{"formula": "β-Ga2O3", "sg": "C2/m", "case": "defect pair of the O vacancy and an Al-on-Ga substitution, O site with 3 Ga neighbours at a mean 1.91 Å and Ga site with 6 O neighbours at a mean 2.00 Å, magnetic moment 0 μ_B at q = +2 and 1 μ_B at q = +1, metastable configuration at q = +2", "xc": "r2SCAN", "remark": "one charge is never the lowest (negative U); the pair isn't bound at some charges; such energies were too low in their lab check", "vertical optical ionization energy, electron to the conduction band, initial charge state +1 [eV]": 2.53}
{"formula": "anatase (TiO2)", "case": "vanadium-on-Ti substitution, M_tot = 1 μ_B at q = +2, M_tot = 0 μ_B at q = +1", "xc": "DD-r²SCAN", "remark": "the same atoms are lower as another defect; the host also self-traps holes; such values missed their lab check", "vertical valence-band-to-defect transition energy, initial charge +2 [eV]": 2.34}
{"formula": "monoclinic HfO2", "sg": "P21/c", "case": "defect pair of the O vacancy and a Ba-on-Hf substitution, O site, CN = 3 (Hf), d_avg = 2.08 Å, M = 0 μB (q = -2), 1 μB (q = -3)", "xc": "r2SCAN", "remark": "a lower electronic state was found; one charge would lose its carrier to a band; such energies were too low in their lab check", "vertical optical ionization energy, electron to the conduction band, initial charge state -3 [eV]": 0.61}
{"formula": "Cu2O", "sg": "Pn-3m", "case": "Mg-on-Cu substitution, net magnetization 1 μB (q = 0), 0 μB (q = -1), metastable geometry for q = -1", "xc": "DD-r²SCAN", "remark": "it has rearranged away from the named sites; such values missed their lab check", "vertical optical ionization energy, electron to the conduction band, initial charge state -1 [eV]": 0.12, "vertical optical emission energy, defect to valence band, charge -1 before capture [eV]": 2.02}